Calculated properties

Mg$_{15}$Hf$_{48}$CrN$_{16}$ [No. 42] by r2SCAN => bulk modulus 123 GPa
Sb8Te3 [R-3m] by r²SCAN+rVV10 => bulk modulus 36 GPa
AuIn$_{31}$Sb$_{32}$ [No. 215] by r²SCAN+rVV10 => bulk modulus 46 GPa
Tl9NdTe6 [I4/m] by r²SCAN+rVV10 => bulk modulus 31 GPa
Ag$_{13}$Ga$_5$ [No. 6] by r²SCAN+rVV10 => bulk modulus 108 GPa
Ca3In2Ge3O12 [Ia-3d] by r2SCAN => bulk modulus 130 GPa
NbNi$_6$Te$_2$ [No. 107] by r2SCAN => bulk modulus 131 GPa
ScAl$_2$B$_6$ [No. 191] by r2SCAN => bulk modulus 196 GPa
Sc$_2$ZnN [No. 63] by r²SCAN+rVV10 => bulk modulus 117 GPa
AcTiO$_3$ [No. 221] by r²SCAN+rVV10 => bulk modulus 190 GPa
Ga$_4$GeSb$_2$Se [No. 121] by r2SCAN => bulk modulus 55 GPa
AcIr$_3$Ga$_2$ [No. 191] by r2SCAN => bulk modulus 175 GPa
SrPt$_4$P$_6$ [No. 15] by r2SCAN => bulk modulus 154 GPa
Nb$_2$AuAl$_3$ [No. 194] by r2SCAN => bulk modulus 166 GPa
Ho$_2$GaSi [No. 11] by PBEsol => bulk modulus 87 GPa
tetragonal Cr$_5$Si$_3$ by r2SCAN => bulk modulus 139 GPa